Q: What does HISS give for a Si dangling bond (backed by three C) with added S near the interface of nitrided SiO2 on the polar faces of 4H-SiC (0.7 Å into the 4H-SiC from interface 1, the Si face, (0001), of 4H-SiC against nitrided SiO2) (remark: one site in one model; a lower structure may be missing; its depth differs with its charge; the same calculation in HSE06 missed its lab check)?
A: The E(0/-1) − EV in terms of the 4H-SiC valence band edge is 2.02 eV.